DFT results

Q: What does PBEsol give for NaLi2LaSb2 (#164) (remark: doubtful: the gap is so narrow that the bands may be inverted)?
A: The mean electron effective mass is 0.34 m_e.

Task: estimate the r2SCAN result for Mg2LaPt2 (#139).
Answer: density of states within about 0.2 eV of the Fermi level 0.421 states/eV per atom, Drude plasma energy (mean over directions) 4.942 eV, Drude plasma energy (in the basal plane) 4.606 eV, Drude plasma energy (along c) 5.553 eV, resistivity times mean free path, ρλ (mean over directions) 14.51 10⁻¹⁶ Ω m² and resistivity times mean free path, ρλ (in the basal plane) 16.30 10⁻¹⁶ Ω m²

Q: What does LDA give for Rb2CdO2 (#139)?
A: The computed smallest direct gap is 1.651 eV.

Q: What does HSE06 give for WMoSi4 (#123)?
A: The density of states within about 0.2 eV of the Fermi level is 0.051 states/eV per atom.

Q: What does LDA give for ZrTiFeAl3 (R3m)?
A: The density of states within about 0.2 eV of the Fermi level is 1.117 states/eV per atom, the spin polarisation near the Fermi level is -11.71 % and the largest spin moment on one atom is 1.115 μB.

Task: estimate the PBEsol result for Sr2WO5 (#15).
Answer: volume 14.5 Å³/atom

Task: estimate the BEEF-vdW result for ZrMo3Se2Te6 (P3m1).
Answer: formation energy -0.44 eV/atom

Task: estimate the HISS result for ScZrInGa (#99) (remark: doubtful).
Answer: mean Fermi velocity 4.349 10⁵ m/s

Task: estimate the HSE06 result for Tl3NbO4 (Imm2).
Answer: computed smallest direct gap 3.837 eV

Task: estimate the SevenNet-0+D3(BJ) (machine-learned potential) result for TeOF2 (#29).
Answer: formation energy -1.71 eV/atom

Q: What does LDA give for ZnTiO3 (P-1)?
A: The computed smallest direct gap is 3.113 eV.
Experimentally, ZnTiO3 (R-3) has a band gap of 3.06 eV.

Task: estimate the PBEsol result for ZnC4H4SeS3 (#1) (at 2 GPa).
Answer: lowest optical phonon at the zone centre (negative if imaginary) 31.58 cm⁻¹, mean electronic relative permittivity 4.419 and long-wavelength refractive index (mean over directions) 2.102